HfZr$_4$NbN$_6$ in P3m1, #156, neutral N-site vacancy (V$_{N}$) (site 1 of 6), 36 atoms per supercell
functional: HSE06
density of states within about 0.4 eV of the Fermi level: 0.294 states/eV per atom

Ti$_6$Ga$_2$C in P4/mmm, #123, neutral Ti-site vacancy (V$_{Ti}$) (12-fold site), 36 atoms per supercell
functional: OFR2
density of states within about 0.4 eV of the Fermi level: 0.961 states/eV per atom

ZrTiSe$_3$Te in Pm, #6, substitutional Sb impurity at the Te site (Sb$_{Te}$) (next to 2 Ti and 1 Zr), substituted fraction x = 1/4
functional: TM
density of states within about 0.4 eV of the Fermi level: 0.355 states/eV per atom

L10 TaIr, neutral H interstitial defect (H$_{i}$), 32 atoms per supercell
functional: vdW-DF-cx
density of states within about 0.4 eV of the Fermi level: 0.710 states/eV per atom

La$_2$InBi$_5$ in Cmmm, #65
functional: LDA
density of states within about 0.4 eV of the Fermi level: 0.556 states/eV per atom

MgTiCu$_4$In$_2$ in P4/mmm, #123, substitutional Hf impurity at the Ti site (Hf$_{Ti}$), substituted fraction x = 1/4
functional: r2SCAN+SOC
density of states within about 0.4 eV of the Fermi level: 0.323 states/eV per atom

Y$_2$NiAl$_8$ in P4/mmm, #123, neutral antisite Al on the Y sublattice (Al$_{Y}$), 33 atoms per supercell
functional: optB88-vdW
density of states within about 0.4 eV of the Fermi level: 0.342 states/eV per atom

Sn$_3$Ge$_5$ in P-4m2, #115, substitutional Al impurity at the Ge site (Al$_{Ge}$) (next to 2 Ge and 2 Sn), substituted fraction x = 1/20
functional: r2SCAN
density of states within about 0.4 eV of the Fermi level: 0.124 states/eV per atom